DFT results

When the reaction AlH(CH3)2* + NiCl2* → AlH(CH3)2Cl* + NiCl* on Al-terminated Ni2Al3(10-11) is calculated with harmonic transition-state theory on rev-vdW-DF2 (remark: this method missed its lab check on barriers), the log10 of the forward rate constant in s⁻¹ at 200 °C, per site at unit coverages is 8.5, the log10 of the forward rate constant in s⁻¹ at 300 °C, per site at unit coverages is 9.2, the log10 of the forward rate constant in s⁻¹ at 400 °C, per site at unit coverages is 9.6 and the log10 of the reverse rate constant in s⁻¹ at 300 °C, per site at unit coverages is 8.8.
When the etch step (*N)SiCl3 + Cl2(g) → *NCl + SiCl4(g) (Cl2 breaking the last Si-N back bond; once the site has reacted with 2 HCl) on Cl/NH-terminated β-Si₃N₄(0001) (6.0 Cl/nm², 6.0 NH/nm²) (cell area 1.50 nm²) is calculated with r2SCAN+rVV10 (remark: includes the strain of a crowded layer; one edge is a state of the slab's back), the E_LUMO of the reacted slab (E_vac = 0, any gas product removed) is -2.65 eV.
When Hf on Al's site in theta-Al2O3 (C2/m) (charge 0, spin 1/2, on the Al site with 6 O at a mean 1.93 Å, about Cs symmetry, nucleus: Al with 6 O at 1.81 to 1.99 Å, 3.05 Å from the atom with the most spin, mean of 2 alike) is calculated with r2SCAN on HSE06 geometries, the e²qQ/h of ²⁷Al is -4.72 MHz and the Voronoi spin population of the atom is 0.011 electrons.
When a C atom (bonded to O and 2 C, and to Ta of the surface) of intact adsorbed acetone on clean c-TaN(100) with a distorted structure (at a coverage of 0.65/nm²) is calculated with r2SCAN+rVV10 (remark: the thin slab distorts; the surface is metastable, as it has a lower form), the C-O bond distance is 1.49 Å, the r(C-C) is 1.52 Å, the C–Ta bond length to the surface is 2.29 Å and the perpendicular height above the outermost heavy atom of the adsorbate-free substrate is 1.6 Å.
When N₂H₄* dissociation to 2 NH₂* on the Rh(111) surface covered with 3.0 PF₃ per nm² (supercell area of 1.01 nm²) is calculated with harmonic transition-state theory on rev-vdW-DF2 (remark: this method missed its lab check on clean surfaces' barriers), the log10 of the forward rate constant in s⁻¹ at 200 °C is 8.9, the log10 of the forward rate constant in s⁻¹ at 300 °C is 9.7, the log10 of the forward rate constant in s⁻¹ at 400 °C is 10.3 and the log10 of the reverse rate constant in s⁻¹ at 300 °C, per site at unit coverages is -1.1.
We ran ωB97M-V without VV10//ωB97X-D3(BJ) on gaseous SbCl3(NHMe2) (name: trichloro(dimethylamine)antimony) and found that its electric dipole moment is 6.58 D.
When an ordered monolayer of the thiol C11H24S (R-SH → RS* + H*, R = undecyl, H* on a surface anion) on uncoated rutile-phase TiO₂(110) is calculated with r2SCAN+rVV10 on rev-vdW-DF2 geometries (remark: this kind of calculation missed its lab check; sensitive to the slab's thickness; at one density or more, not every molecule is bonded to the surface; at one density or more, protons moved, so the layer isn't quite the equation's product), the surface coverage that minimizes the energy per molecule (out of 2.61, 3.49 and 5.23) is 2.61 molecules/nm².
We ran r2SCAN meta-GGA on an extra Mo atom in densified amorphous SiO2 (charge +1, Fermi level at mid-gap, mean over cells' lowest sites) (remark: not checked against measurements; the glass is a bond-switching model) and found that its incorporation energy with respect to bulk Mo is 4.14 eV and its E_sol vs. isolated Mo atom is -1.48 eV.
We ran HSE06+D3(BJ) on Mo on Al's site near the interface of amorphous Al2O3 on monolayer MoS2 (5.0 Å into the amorphous Al2O3 from interface 1, at a site bonded to 4 O) (remark: one site in one model; one charge is only metastable; the glass itself may hold the carrier; includes a wider rearrangement of the stack; not converged with the cell's size; this method missed its lab check; includes rebonding) and found that its vertical level for charge +3 → +2 above the VBM of monolayer MoS₂ is 1.21 eV, its relaxation energy after the vertical transition from charge +3 to +2 is 1.27 eV and its ΔQ = (Σ m_i ΔR_i²)^½ between charge states +3 and +2 is 4.3 amu^½ Å.
We ran RPBE//rev-vdW-DF2 on dissociation of adsorbed SiH₃N(CH₃)₂ into adsorbed SiH₂N(CH₃)₂ and adsorbed H on Ni-terminated δ-Ni₂Si(100), axes ordered b < a < c, at a CO precoverage of 5.7 nm⁻² (supercell area of 1.05 nm²) (remark: the layer rearranges into a higher form than its reference, and a lower one may exist; an adsorbed state may be short-lived; it may split as it lands) and found that its activation energy (E_a) relative to the adsorbed reactant state is 0.04 eV.
We ran r2SCAN molecular dynamics on the recoil ejection of Cu from the surface of initially bare Cu(111), then modified (added O: 13.7 per nm²) (kick along the outward normal to the Cu atom, which has 4 Cu-Cu and 2 Cu-O bonds to the surface and lies 0.93 Å below the highest atom, 0.66 nm² cell at 0 K, one trajectory after a recoil of 7.974 eV) and found that its backward pull on the Cu atom 97.8 fs into the trajectory is 1.41 eV/Å, its backward pull on the Cu atom 121.79 fs into the trajectory is 0.58 eV/Å, its backward pull on the Cu atom 148.79 fs into the trajectory is 0.43 eV/Å and its backward pull on the Cu atom 175.79 fs into the trajectory is 0.21 eV/Å.
When a Sr–F defect pair (Sr_{Hf}–F_{O}) in monoclinic HfO₂ (charge 0, spin 1/2, on the O site with 3 Hf at a mean 2.08 Å, about C1 symmetry, nucleus: Hf with 7 O at 2.03 to 2.27 Å, 3.91 Å from the atom with the most spin) is calculated with PBEsol on HSE06 geometries (remark: this charge is never the stable one; the isotropic part lacks core polarization), the A_iso(¹⁷⁷Hf) is 4.29 MHz and the dipolar ¹⁷⁷Hf hyperfine coupling constant T (A∥ = a_iso + 2T) is 3.89 MHz.